Calculated properties

isolated Co_ad on Cl:Si(100)-(2×1) (one Si–Cl bond per dimer atom) was studied in r2SCAN+rVV10 (remark: the saddle lies beneath the surface; functionals disagree on its spin), where its adatom–Si bond length (shortest) at the lowest-barrier diffusion transition state equals 2.17 Å, its height above the topmost atom of the clean surface at the saddle point of the lowest-barrier hop equals -2.89 Å, its Bader charge at the saddle point of the lowest-barrier hop equals -0.52 e and its abs(ms) of the adatom from Hirshfeld partitioning, saddle point of the lowest-barrier hop equals 1.00 μB.

Within HSE06 on r2SCAN geometries, an O atom (bonded to 1 In, 1 Ga and 1 Zn; 2.92 Å from the defect) at an O vacancy holding one H (charge -1; as H on metal; the missing O was bonded to 2 In and 1 Ga; nearest metals Ga at 2.0 Å, In at 2.4 Å, In at 2.4 Å, Zn at 3.1 Å and Ga at 3.1 Å) in amorphous In-Ga-Zn oxide (In:Ga:Zn = 2:1:3) (remark: such values missed their lab check; a learned potential made the glass; it may ionize in a larger cell; metals trap two of the electrons, and in HSE06 such forms are almost never as stable as charge +1; includes a lasting rearrangement of the glass) is found to have a ¹⁷O quadrupole coupling constant (C_Q) of 5.75 MHz.

Within r2SCAN, an O atom (bonded to 4 Zn at 1.93 to 2.04 Å) in amorphous Ga-Zn-O with Ga:Zn = 1:5 (defect-free, melt-quenched sample 7) (remark: such values missed their lab check; a learned potential made the glass) is found to have a ¹⁷O quadrupole coupling constant (C_Q) of 2.47 MHz and an asymmetry parameter of the nuclear quadrupole interaction of 0.77.

Within CCSD(T)//ωB97X-D3(BJ), the homogeneous gas reaction in which Sn(CH3)Cl and Al(CH3)3 swap ligands to yield Sn(CH3)2 and Al(CH3)2Cl (remark: not checked against measurements) is found to have a H(products) − H(reactants) at 298 K of -14.4 kJ/mol.

Random substitution of iridium by argon in iridium [Fm-3m, #225] (N_defects/N_sites = 2.9/100, static ions, directional average) was studied in r2SCAN + Kubo-Greenwood on PBEsol geometries, where its residual resistivity ρ0 equals 15.7 μΩ·cm and its residual electrical resistivity normalized by defect concentration equals 5.4 μΩ cm per % of sites.

a short-circuited IrO2(100)/Hf0.5Zr0.5O2(001)/IrO2(100) capacitor with a polar Pca2_1 film and O-terminated electrodes (8 cation planes thick, ordered alloy, rutile IrO2 strained to fit the film, abrupt single-domain model, polarization counted from cubic fluorite, with 1 O added for each outermost cation at its top interface, polarized toward the top interface) was studied in PBEsol on r2SCAN+rVV10 geometries (remark: not checked against measurements; carriers spilled into the film in r2SCAN+rVV10, so barriers and fields reflect a pinned band edge, not the interface), where its electric field across the film thickness (negative when opposing the polarisation) equals 7.5 MV/cm.

An O atom (bonded to 1 In and 2 Ga; 3.25 Å from the defect) at an O vacancy (charge 0; the missing O was bonded to 3 Ga; nearest metals Ga at 1.5 Å, Ga at 1.8 Å, Ga at 2.4 Å, Ga at 2.9 Å and In at 3.6 Å) in amorphous In-Ga-O with In:Ga = 1:5 was studied in LAK on r2SCAN geometries (remark: such values missed their lab check; a learned potential made the glass), where its ¹⁷O quadrupole coupling constant (C_Q) equals 5.04 MHz.

Within r2SCAN ΔSCF on r2SCAN+rVV10 geometries, an F atom (bonded to Ta; F-Ta 1.84 Å) of intact adsorbed TaF5 on bare NiSi(010), in the setting Pnma, whose b is the shortest axis (coverage 0.89 per nm²) (remark: its lab check passed, but had no case like this; the thin slab distorts; the surface is metastable, as it has a lower form; partly dissociated, with a bond stretched by over 18%; at best metastable, as a reacted form is lower) is found to have a F 1s binding energy (referenced to the Fermi level, calibrated to one measured line) of 685.67 eV.